Al(C2H5)3* → Al(C2H5)2* + C2H5* on Ti-precovered, Al-terminated Al3Ti(110) (17.9 Ti/nm²), slab cell with a surface area of 1.4 nm²
functional: harmonic transition-state theory on r2SCAN+rVV10//rev-vdW-DF2
remark: the same calculation in rev-vdW-DF2 missed its lab check on clean surfaces' barriers; the program warned about an electronic state; no saddle, and the path may rise further; may be too fast, as any rise to the separated fragments isn't counted
log10 of the reactive sticking coefficient at 300 °C: 0.0

SiH(CH3)3* → SiH(CH3)2* + CH3* on Mo(110) precovered with 5.3 Br atoms/nm², slab cell with a surface area of 1.12 nm²
functional: harmonic transition-state theory on rev-vdW-DF2
remark: this method missed its lab check on clean surfaces' barriers; the layer rearranges into a higher form than its reference, and a lower one may exist; any barrier to entering the layer is left out; only an estimate, as no saddle converged; may be too fast, as any rise to the separated fragments isn't counted
log10(reaction probability per collision from the gas) at 300 °C, site blocking by the layer ignored: -7.2